{"compound": "Al2TeS", "space_group": "R3m, No. 160", "method": "PET-OMat-S (machine-learned potential)", "remark": "doubtful: it relaxed to a cell whose proportions differ from the given one's by over 8%", "polycrystalline shear modulus in the Voigt-Reuss-Hill approximation [GPa]": 11.12, "modulus of elasticity (Hill average) [GPa]": 27.39, "elastic stiffness constant C11 [GPa]": 70.63, "elastic stiffness constant C12 [GPa]": 19.99, "elastic stiffness constant C13 [GPa]": 11.63, "elastic stiffness constant C33 [GPa]": 8.22}
{"compound": "trihafnium tetranitride", "space_group": "R-3m, No. 166", "method": "PET-OMAD-S (machine-learned potential)", "remark": "without LO-TO splitting", "top zone-centre optical mode [cm⁻¹]": 729}
{"compound": "CaSrO2", "space_group": "P4/mmm, No. 123", "method": "hybrid DFT (HSE06)", "ΔH_f [eV per atom]": -2.83}
{"compound": "AlWNb", "space_group": "I4mm, No. 107", "method": "DFT-PBEsol", "bulk elastic modulus [GPa]": 192}
{"compound": "Ti2BaKO6", "space_group": "Fm-3m, No. 225", "method": "GAM", "remark": "doubtful", "ΔH_f [eV per atom]": -2.29}
{"compound": "In2Sr3O5Se", "space_group": "P4/mmm, No. 123", "method": "HSE12s", "computed band gap [eV]": 2.03}
{"compound": "Al2Ga3InN6", "space_group": "P-4m2, No. 115", "method": "PET-OMAD-S (machine-learned potential)", "polycrystalline shear modulus in the Voigt-Reuss-Hill approximation [GPa]": 88.43, "modulus of elasticity (Hill average) [GPa]": 227.1, "elastic stiffness constant C11 [GPa]": 325.1, "elastic stiffness constant C12 [GPa]": 61.03, "elastic stiffness constant C13 [GPa]": 141.3, "elastic stiffness constant C33 [GPa]": 241.6}
{"compound": "AuAsS", "space_group": "Pnma, No. 62", "method": "DFT (r2SCAN)", "remark": "without LO-TO splitting", "top zone-centre optical mode [cm⁻¹]": 366}
{"compound": "MgCaPCl", "space_group": "R-3m, No. 166", "method": "vdW-DF3-opt1", "hole effective mass (harmonic mean over directions) [m₀]": 0.625}
{"compound": "InZnAg", "space_group": "F-43m, No. 216", "method": "hybrid DFT (HSE06)", "computed band gap [eV]": 0.00}
{"compound": "SnIn3La2", "space_group": "Cm, No. 8", "method": "PET-OMAD-S (machine-learned potential)", "ΔH_f [eV per atom]": -0.57}
{"compound": "zinc telluride", "space_group": "P6_422, No. 181", "system": "+0.75% [0001] uniaxial strain", "method": "DD-RSH-CAM", "computed band gap [eV]": 1.37, "measured": "unstrained ZnTe (F-43m): band gap = 2.26 eV (bulk)"}
{"compound": "Al4Cu2RuIr", "space_group": "P3m1, No. 156", "method": "r²SCAN+SOC", "ΔH_f [eV per atom]": -0.44}
{"compound": "AuNa4IBrCl", "space_group": "P2/m, No. 10", "method": "DFT (LDA)", "average volume per atom [Å^3/atom]": 24.8}
{"compound": "CsCo2P2", "space_group": "I4/mmm", "system": "+1.6% uniaxial strain along [001]", "method": "DFT (r2SCAN)", "mean transverse strain ε_trans [%]": -0.241}
{"compound": "CuSiSbS", "space_group": "R3m, No. 160", "method": "AFQMC", "cohesion energy [eV per atom]": 3.806}